Calculated properties

With HSE06, we obtain for a (11$\bar{2}$0)-oriented Cu$_{2}$NaKTe$_{2}$ surface (P$\bar{3}$m1) (d$_{slab}$ = 11.0 Å) a theoretical lowest direct band-gap energy E$_{dir}$ of 2.134 eV. Calculations on a 2D sheet of SnHf$_{2}$S$_{4}$Se$_{2}$ (Cm) (2-layer slab) with HSE06+D3 (remark: doubtful) yield an electron affinity (EA) of 5.2 eV.